We ran DFT-PBEsol on Al substituting for Co (site 3 of 3) in Co3TeO6 in R3 (1 in 12) (remark: not the ground state) and found that its DOS near EF (about ±0.4 eV) is 0.780 states/eV per atom.
We ran DFT-PBEsol on a neutral Cu-on-As antisite (4-fold site) in Ca3Cu2Ni2As4 in P-3m1 (33-atom cell) and found that its DOS near EF (about ±0.4 eV) is 0.401 states/eV per atom.
When a neutral In vacancy in Ni8In2Bi in P4/mmm (44-atom cell) is calculated with DFT-r2SCAN, the DOS near EF (about ±0.4 eV) is 0.767 states/eV per atom, the spin polarisation of the electronic states near the Fermi level is -33.17 %, the net spin magnetisation per cell is 6.82 μ_B and the maximum spin magnetic moment on a single atom is 0.535 μ_B.
We ran DFT-r2SCAN on a neutral Si antisite on the Sn site in SnSi5CGe5 in Pmm2 (48-atom simulation cell) and found that its DOS near EF (about ±0.4 eV) is 0.086 states/eV per atom.
We ran DFT-PBEsol on Al2NiCoIr2Zr2 in P-4m2 and found that its DOS near EF (about ±0.4 eV) is 0.567 states/eV per atom, its spin polarisation of the electronic states near the Fermi level is 12.05 % and its maximum spin magnetic moment on a single atom is 1.049 μ_B.
We ran DFT-r2SCAN on a neutral Pd vacancy in CaPdIn5 in P4/mmm (28-atom cell) and found that its DOS near EF (about ±0.4 eV) is 0.358 states/eV per atom.
We ran DFT-PBEsol on Ni7Cu5 in Pmm2 and found that its DOS near EF (about ±0.4 eV) is 1.236 states/eV per atom, its spin polarisation of the electronic states near the Fermi level is -35.11 % and its maximum spin magnetic moment on a single atom is 0.434 μ_B.
When Hg4Cd2Mg2TeSe7 in I4mm is calculated with mBEEF, the DOS near EF (about ±0.4 eV) is 0.330 states/eV per atom.